DFT results

Formula  Space group  Method  Result
Mn5Ge3B  P63/mcm  r2SCAN meta-GGA  electrons per atom (filled shells, B 2p) 2.6; band centre from the Fermi level (filled shells, B 2p) -4.27 eV
Tl2AgScCl6  R-3  r²SCAN+rVV10  electrons per atom (filled shells, Tl 6s) 2.0; band centre from the valence band top (filled shells, Tl 6s) -3.28 eV; electrons per atom (filled shells, Tl 6p) 0.7; electrons per atom (filled shells, Ag 4d) 9.9; band centre from the valence band top (filled shells, Ag 4d) -1.51 eV; electrons per atom (filled shells, Sc 3d) 1.5
Pb2PtF8  C2/m  r2SCAN meta-GGA  electrons per atom (filled shells, Pb 6s) 1.9; band centre from the valence band top (filled shells, Pb 6s) -4.63 eV; electrons per atom (filled shells, Pb 6p) 0.6; band centre from the valence band top (filled shells, Pb 6p) -3.67 eV; electrons per atom (filled shells, Pt 5d) 7.4; band centre from the valence band top (filled shells, Pt 5d) -3.25 eV
AsSe2  C2/m  r²SCAN+rVV10  electrons per atom (filled shells, As 4s) 1.9; band centre from the valence band top (filled shells, As 4s) -10.30 eV; electrons per atom (filled shells, As 4p) 2.7; electrons per atom (filled shells, Se 4p) 4.2; band centre from the valence band top (filled shells, Se 4p) -2.98 eV